Simulation summary

| crystal | system | theory | remark | result |
|---|---|---|---|---|
| sapphire (aluminium oxide) | pair made of an Al monovacancy and a La-on-Al substitution, charge -3, atom: Al with 6 O at 1.84 to 1.98 Å, 2.4 Å from the defect | HSE06 ΔSCF on r2SCAN geometries | such values missed their lab check, which had only other elements | Al 2p BE shift vs. pristine crystal -1.55 eV |
| non-crystalline Al<sub>2</sub>O<sub>3</sub> layer over a non-crystalline InGaZnO<sub>4</sub> underlayer | Al atom (bonded to 4 O at 1.71 to 1.78 Å; 4.9 Å from the defect's centre; 0.9 Å into the amorphous Al2O3 from the interface) at an O vacancy with added H (charge +3; 2.1 Å into the amorphous InGaZnO4 from the interface) in a stack | r2SCAN ΔSCF on HSE06 geometries | atoms' shifts narrowly missed their lab check; one small model of the interface; includes a wider rearrangement of the stack; an unsure alignment; atoms move off their sites; the passivant doesn't stay bonded at the defect; the frozen core made Al's shifts 12% off in test molecules | aluminum 2p binding energy minus its average over the interior of the amorphous Al<sub>2</sub>O<sub>3</sub> lacking the defect 0.32 eV |
| non-crystalline HfO<sub>2</sub> layer over a non-crystalline Al<sub>2</sub>O<sub>3</sub> underlayer | Al atom (bonded to 3 O at 1.84 to 1.85 Å; 1.8 Å from the defect's centre; at the interface) at an O vacancy (charge 0; 0.5 Å into the amorphous HfO2 from the interface) in a stack | HSE06 ΔSCF | atoms' shifts narrowly missed their lab check; one small model of the interface; the frozen core made Al's shifts 12% off in test molecules | Al 2p binding energy shift with respect to the same atom without the defect -1.29 eV |
| non-crystalline Al<sub>2</sub>O<sub>3</sub> layer over a non-crystalline In<sub>3</sub>GaZn<sub>2</sub>O<sub>8</sub> underlayer | Al atom (bonded to 5 O at 1.82 to 2.06 Å; 2.3 Å from the defect's centre; 5.5 Å into the amorphous Al2O3 from the other interface) at an O vacancy (charge +2; 4.2 Å into the amorphous Al2O3 from the interface) in a stack | HSE06 ΔSCF | atoms' shifts narrowly missed their lab check; one small model of the interface; includes a wider rearrangement of the stack; an unsure alignment; the frozen core made Al's shifts 12% off in test molecules | Al 2p binding energy shift with respect to the same atom without the defect 0.74 eV |
| monoclinic HfO<sub>2</sub>(001) sandwiched between Ti<sub>3</sub>AlC(001) electrodes | Al atom (bonded to 1 O at 1.92 Å, 1 C at 2.05 Å and 4 Ti at 2.76 to 3.00 Å; bonded to the added C; in the electrode's outer plane) at interstitial C (0.5 Å outside the electrode's outer plane) in a stack | r2SCAN ΔSCF | atoms' shifts narrowly missed their lab check; one small model of the interface; the stack's own moments are left out; the frozen core made Al's shifts 12% off in test molecules | Al 2p binding energy shift with respect to the average peak position within the electrode without the defect 1.01 eV |
| Al<sub>2</sub>O<sub>3</sub> film on the Al<sub>0.25</sub>Ga<sub>0.75</sub>N(0001) substrate | Al atom (bonded to 3 N at 1.87 to 1.89 Å and 1 S at 2.24 Å; bonded to the added S; 1.7 Å into the Al0.25Ga0.75N from the interface at the N face (000-1) of Al0.25Ga0.75N) at an N dangling bond (backed by two Ga and one Al) with S in place of the N (charge 0; 0.6 Å into the Al0.25Ga0.75N from the interface at the N face (000-1) of Al0.25Ga0.75N) in a stack | PBEsol ΔSCF on HSE06 geometries | atoms' shifts narrowly missed their lab check; one small model of the interface; the glass has partly ordered; the frozen core made Al's shifts 12% off in test molecules | Al 2p binding energy shift with respect to the same atom without the defect 0.02 eV; initial-state part of the defect-induced Al 2p BE shift (same atom, with vs. without the defect) 0.14 eV; final-state contribution to the Al 2p core-level shift relative to the same atom without the defect -0.12 eV |
| zinc(II) selenide | pair made of an interstitial H atom and an Al-on-Zn substitution, charge 0, atom: Al with 1 H at 1.62 Å and 4 Se at 2.44 to 2.79 Å, part of the defect | r2SCAN ΔSCF | such values missed their lab check, which had only other elements | Al 2p core-level shift with respect to Al_Zn in the +1 charge state -1.07 eV; initial-state term of ΔE<sub>B</sub>(Al 2p) (reference: Al on the Zn site, defect charge +1) -1.08 eV; final-state contribution to the Al 2p core-level shift relative to Al on the Zn site in charge state +1 0.01 eV |